1. NbBSe (R-3m), +1.5% uniaxial strain along [1-100]: HISS+SOC density of states N(E) averaged over approximately E<sub>F</sub> ± 0.2 eV 0.152 states/eV per atom
2. Sc<sub>3</sub>AlC (#194): r²SCAN density of states N(E) averaged over approximately E<sub>F</sub> ± 0.2 eV 0.277 states/eV per atom
3. TiGaAs (#129): r²SCAN density of states N(E) averaged over approximately E<sub>F</sub> ± 0.2 eV 0.634 states/eV per atom, direction-averaged Drude plasma frequency 5.132 eV, basal-plane Drude plasma energy ħω_p 5.360 eV, Drude plasma frequency for light polarized along c 4.643 eV, ⟨ρλ⟩ (orientational average) 10.07 10⁻¹⁶ Ω m², in-plane ρλ product 9.506 10⁻¹⁶ Ω m²
4. Rh<sub>2</sub>CuSn (#225), cell parameters taken from Rh<sub>2</sub>CuGe: HSEsol+SOC density of states N(E) averaged over approximately E<sub>F</sub> ± 0.2 eV 0.252 states/eV per atom, Fermi velocity averaged over the Fermi surface 7.732 10⁵ m/s
5. ordered Hf<sub>0.5</sub>Ti<sub>0.5</sub>Ru (#123): r²SCAN density of states N(E) averaged over approximately E<sub>F</sub> ± 0.2 eV 0.217 states/eV per atom, direction-averaged Drude plasma frequency 4.430 eV, basal-plane Drude plasma energy ħω_p 4.403 eV, Drude plasma frequency for light polarized along c 4.486 eV, ⟨ρλ⟩ (orientational average) 18.88 10⁻¹⁶ Ω m², in-plane ρλ product 19.10 10⁻¹⁶ Ω m²
6. Pd<sub>2</sub>CuSn (#139): PBEsol density of states N(E) averaged over approximately E<sub>F</sub> ± 0.2 eV 0.417 states/eV per atom, Fermi velocity averaged over the Fermi surface 7.148 10⁵ m/s, arithmetic mean of the Voigt and Reuss shear moduli 45.58 GPa, Young's modulus E in the Hill approximation 125.4 GPa, stiffness matrix element C11 207.9 GPa, stiffness matrix element C12 135.5 GPa
7. ZnInCd<sub>3</sub> (#8): r²SCAN density of states N(E) averaged over approximately E<sub>F</sub> ± 0.2 eV 0.362 states/eV per atom
8. Sc2Si (Cmcm), on the lattice of Y2Si: HSE06 density of states N(E) averaged over approximately E<sub>F</sub> ± 0.2 eV 0.328 states/eV per atom